## Sc2GeSe4 (space group P-1)
GGA-PBEsol results
energy relative to the C2/m order: 7.847 meV/atom

## SrCa2In2As4 (space group P1), Cm ordering
B3PW91 results
remark: doubtful: it includes the strain energy of another functional's geometry
energy relative to the C2/m order: 18.47 meV/atom

## V10NbW (space group C2/m), Immm ordering
r2SCAN+SOC results
remark: doubtful: it includes the strain energy of another functional's geometry
energy relative to the C2/m order: -0.906 meV/atom

## Y2SnTe4 (space group P1), P1 order
WC results
remark: doubtful: it includes the strain energy of another functional's geometry
energy relative to the C2/m order: 1.547 meV/atom

## Rb2BaZn2S4 (space group P1)
r²SCAN results
energy relative to the C2/m order: 30.14 meV/atom

## ordered Au4AgIn0.5Ga0.5 (space group P2/m)
HISS results
remark: doubtful: it includes the strain energy of another functional's geometry
energy relative to the C2/m order: -0.982 meV/atom

## Hf3PtSe8 (space group P-1), P-1 ordering
BEEF-vdW results
remark: doubtful: it includes the strain energy of another functional's geometry
energy relative to the C2/m order: 23.57 meV/atom

## ZrSeTe (space group P2/m)
LDA results
remark: doubtful: it includes the strain energy of another functional's geometry
energy relative to the C2/m order: 4.993 meV/atom

## Co2PdSe4 (space group P1), P1 ordering
SOGGA results
remark: doubtful: it includes the strain energy of another functional's geometry
energy relative to the C2/m order: 23.16 meV/atom

## WSn2S4Se2 (space group P1), Cm order
LDA results
remark: doubtful: it includes the strain energy of another functional's geometry
energy relative to the C2/m order: -20.09 meV/atom

## WSeTe (space group P1)
r2SCAN+D3(BJ) results
remark: doubtful: two programs disagree under rev-vdW-DF2
energy relative to the C2/m order: 46.08 meV/atom

## PbSnTe2 (space group P2/m)
GGA-PBEsol results
energy relative to the C2/m order: 2.905 meV/atom

## Co2Cu2Ni (space group P1)
HSE results
remark: doubtful: it includes the strain energy of another functional's geometry
energy relative to the C2/m order: -7.152 meV/atom

## Sc2IrNi2Pt (space group P1)
HSE12s results
remark: doubtful: it includes the strain energy of another functional's geometry
energy relative to the C2/m order: 27.02 meV/atom

## Ba4Cu2Au (space group P1), P1 order
BEEF-vdW results
remark: doubtful: it includes the strain energy of another functional's geometry
energy relative to the C2/m order: -3.646 meV/atom

## GaNbO4 (space group P1), P1 site ordering, fraction of unlike pairs = 62%
optB88-vdW results
remark: doubtful: it includes the strain energy of another functional's geometry
energy relative to the C2/m order: 64.45 meV/atom

## W2Rh2CoAl5 (space group P-1), P-1 ordering
r2SCAN+rVV10 results
remark: doubtful: it includes the strain energy of another functional's geometry
energy relative to the C2/m order: 0.510 meV/atom

## Ba2OHI (space group P1)
r2SCAN50 results
remark: doubtful: it includes the strain energy of another functional's geometry
energy relative to the C2/m order: 43.38 meV/atom

## PbMgSe2 (space group R-3m), P-1 site ordering, fraction of unlike pairs = 50%
GAM results
remark: doubtful: it includes the strain energy of another functional's geometry
energy relative to the C2/m order: -23.19 meV/atom

## FePt3Ni2 (space group P1), Cm ordering
SevenNet-l3i5 (machine-learned potential) results
energy relative to the C2/m order: -26.50 meV/atom

## Cd2Sn2HgTe5 (space group P1)
HSE results
remark: doubtful: it includes the strain energy of another functional's geometry
energy relative to the C2/m order: 0.591 meV/atom